| Formula | Space group | Functional | Result |
|---|---|---|---|
| Ti2Ta2C3 | C2/m | r2SCAN | plasma frequency 3.32 eV; rms Fermi velocity 4.19 ×10⁵ m/s; resistivity times mean free path 20.1 ×10⁻¹⁶ Ω m²; lowest plasma frequency 2.69 eV; highest plasma frequency 3.95 eV; resistivity times mean free path along best axis 15.0 ×10⁻¹⁶ Ω m² |
| Au4Pd3Sc | Immm | r2SCAN | plasma frequency 4.60 eV; rms Fermi velocity 5.92 ×10⁵ m/s; resistivity times mean free path 15.0 ×10⁻¹⁶ Ω m²; lowest plasma frequency 3.82 eV; highest plasma frequency 5.15 eV; resistivity times mean free path along best axis 12.6 ×10⁻¹⁶ Ω m² |
| CoLa2Ru2 | Immm | r2SCAN | plasma frequency 3.77 eV; rms Fermi velocity 3.92 ×10⁵ m/s; resistivity times mean free path 14.9 ×10⁻¹⁶ Ω m²; lowest plasma frequency 3.37 eV; highest plasma frequency 4.22 eV; resistivity times mean free path along best axis 11.8 ×10⁻¹⁶ Ω m² |
| AuBaGe2SiSr | Fmmm | r2SCAN | plasma frequency 1.65 eV; rms Fermi velocity 4.39 ×10⁵ m/s; resistivity times mean free path 80.7 ×10⁻¹⁶ Ω m²; lowest plasma frequency 1.29 eV; highest plasma frequency 1.93 eV; resistivity times mean free path along best axis 58.4 ×10⁻¹⁶ Ω m² |
| Ni2AlSi | P21 | r2SCAN | plasma frequency 4.20 eV; rms Fermi velocity 4.64 ×10⁵ m/s; resistivity times mean free path 14.5 ×10⁻¹⁶ Ω m²; lowest plasma frequency 4.00 eV; highest plasma frequency 4.34 eV; resistivity times mean free path along best axis 13.5 ×10⁻¹⁶ Ω m² |
| SmRh3C | Pm-3m | r2SCAN | plasma frequency 2.47 eV; rms Fermi velocity 5.35 ×10⁵ m/s; resistivity times mean free path 50.4 ×10⁻¹⁶ Ω m² |
| AlBaPd2 | Pmmn | r2SCAN | plasma frequency 4.10 eV; rms Fermi velocity 6.74 ×10⁵ m/s; resistivity times mean free path 21.2 ×10⁻¹⁶ Ω m²; lowest plasma frequency 1.90 eV; highest plasma frequency 5.12 eV; resistivity times mean free path along best axis 14.8 ×10⁻¹⁶ Ω m² |
| Bi3Sr2Zn2 | Cmcm | r2SCAN+rVV10 | plasma frequency 3.75 eV; rms Fermi velocity 9.71 ×10⁵ m/s; resistivity times mean free path 36.1 ×10⁻¹⁶ Ω m²; lowest plasma frequency 1.07 eV; highest plasma frequency 5.08 eV; resistivity times mean free path along best axis 20.5 ×10⁻¹⁶ Ω m² |
| O19Sc20 | I4/m | r2SCAN | plasma frequency 3.14 eV; rms Fermi velocity 3.24 ×10⁵ m/s; resistivity times mean free path 18.0 ×10⁻¹⁶ Ω m²; lowest plasma frequency 3.03 eV; highest plasma frequency 3.34 eV; resistivity times mean free path along best axis 16.7 ×10⁻¹⁶ Ω m² |
| Sc2Se | Cmcm | r2SCAN | plasma frequency 2.45 eV; rms Fermi velocity 2.67 ×10⁵ m/s; resistivity times mean free path 23.6 ×10⁻¹⁶ Ω m²; lowest plasma frequency 1.63 eV; highest plasma frequency 3.10 eV; resistivity times mean free path along best axis 16.0 ×10⁻¹⁶ Ω m² |
| GeLa4Te3 | I4/mmm | r2SCAN+rVV10 | plasma frequency 3.47 eV; rms Fermi velocity 5.86 ×10⁵ m/s; resistivity times mean free path 24.7 ×10⁻¹⁶ Ω m²; lowest plasma frequency 3.18 eV; highest plasma frequency 3.60 eV; resistivity times mean free path along best axis 23.0 ×10⁻¹⁶ Ω m² |
| Sc6Pt2Ga | Immm | r2SCAN | plasma frequency 1.58 eV; rms Fermi velocity 1.57 ×10⁵ m/s; resistivity times mean free path 34.5 ×10⁻¹⁶ Ω m²; lowest plasma frequency 1.36 eV; highest plasma frequency 1.78 eV; resistivity times mean free path along best axis 27.5 ×10⁻¹⁶ Ω m² |